Simulation summary

Within ωB97M-V//r2SCAN+rVV10 with a CCSD(T) cluster correction, the etch step (*Si)2GeF2 + HF(g) → (*Si)GeF3 + *SiH (HF breaking the Ge-Si back bond; once the site has reacted with 1 HF) on (100)-(2×1) Si0.5Ge0.5 with one H on each dimer atom (four-coordinate germanium site, initial bond distances 1.74 and 1.76 Å to fluorine, 2.39 and 2.39 Å to silicon, 1.22 nm² cell) (remark: not checked against measurements; one random arrangement of the alloy) is found to have an adsorption energy before reaction (negative if bound) of -0.41 eV and a reaction energy (from the separated reactants to the product) of -0.27 eV.
Within RPBE//r2SCAN+rVV10, the etch step (*O)3SiF + Cl(g) → (*O)2SiClF + *O• (Cl• breaking the Si-O back bond, from the Si side) on (101) face of low cristobalite (SiO2) bearing 4.9 F atoms per nm² (supercell cross-section 1.63 nm²) (remark: not checked against measurements; without the halogen atom's spin-orbit coupling) is found to have an adsorption energy before reaction (negative if bound) of 0.14 eV and a reaction energy (from the separated reactants to the product) of 1.15 eV.
The reaction SiH3CH3(g) → SiH2CH3* + H* (dissociative adsorption) at the two atoms of the upper terrace's last dimer (bare Si and bare Si) on otherwise H-terminated Si(001)-(2×1) with rebonded SB steps (periodic surface cell, 4.73 nm²) was studied in rev-vdW-DF2//r2SCAN+rVV10 (remark: not checked against measurements), where its adsorption energy before reaction (negative if bound) equals -0.33 eV and its reaction energy (from the separated reactants to the product) equals -2.11 eV.
The reaction Ge-H* + SiMe3(NMe2) → Ge-SiMe3* + HNMe2 (ligand exchange on a hydrogen-ended surface) on Ge(100)-(2×1), with one H on each dimer atom (1.28 nm² cell) was studied in r2SCAN+rVV10 (remark: not checked against measurements), where its adsorption energy before reaction (negative if bound) equals -0.46 eV, its reaction energy (from the separated reactants to the separated products) equals -0.10 eV, its reaction energy (from the separated reactants to the adsorbed products, before desorption) equals -0.41 eV and its desorption energy of the gaseous product equals 0.31 eV.
The reaction C3H8(g) → CH(CH3)2* + H* (dissociative adsorption) at two neighbouring top atoms (bare Si and bare Si) on otherwise H-covered 4H-SiC(0001) (0.98 nm² cell) was studied in r2SCAN+rVV10 (remark: not checked against measurements; its electronic state is in doubt), where its adsorption energy before reaction (negative if bound) equals -0.24 eV and its reaction energy (from the separated reactants to the product) equals -2.36 eV.